Compound	Case	Functional	Remark	Energetically favored charge state with the Fermi level at the top of the valence band of amorphous Al2O3 [e]	Equilibrium charge state at E_F = E_C in a-Al2O3 [e]
an O vacancy with added N near the interface of amorphous Al2O3 on amorphous SiO2	1.2 Å into the amorphous Al2O3 from interface 1	r2SCAN	one site in one model; shallow levels aren't counted; includes a wider rearrangement of the stack	2	-1